Calculated properties

According to r²SCANh, GaAl4N5 (Imm2) (+1% uniaxial strain along [100], other dimensions held) has a calculated E_gap of 4.48 eV.